Simulation summary

## orthorhombic vanadium carbide (V3C) (space group Cmcm, orthorhombic)
rMS-RPBEl results
DOS near E_F (about ±0.4 eV): 0.536 states/eV per atom

## A15 Nb3Al, Pt-on-Al substitution (Pt_Al), dopant: Pt, 6.25%
r²SCAN results
DOS near E_F (about ±0.4 eV): 1.127 states/eV per atom

## hexagonal Mo1 Nb1 S2 Se2 (space group P-6m2, hexagonal), W-on-Mo substitution (W_Mo), 1/4 substitution
DFT-LDA results
remark: doubtful: the cells may differ in a second way, such as a distortion that only some of them made, so their differences needn't come from the stated change
DOS near E_F (about ±0.4 eV): 0.455 states/eV per atom

## Ni6In2C (space group P4/mmm), Ge substituting for C, 1 in 4
HSE12 results
DOS near E_F (about ±0.4 eV): 0.386 states/eV per atom

## trigonal NbWCo4 intermetallic (space group P-3m1, trigonal)
MS1 results
DOS near E_F (about ±0.4 eV): 1.316 states/eV per atom

## tetragonal hafnium copper silicide (Hf4CuSi) (space group P4/mcc, tetragonal), neutral interstitial O atom (O_i), 24-atom host supercell
HSE results
DOS near E_F (about ±0.4 eV): 0.644 states/eV per atom

## monoclinic scandium tin telluride (Sc5SnTe5) (space group C2/m, monoclinic)
vdW-DF-C09 results
DOS near E_F (about ±0.4 eV): 0.324 states/eV per atom

## Y6Ge2SbSe3 (space group P-1), neutral Sb-on-Se antisite (site 1 of 2), 36-atom cell
DFT-LDA results
DOS near E_F (about ±0.4 eV): 0.205 states/eV per atom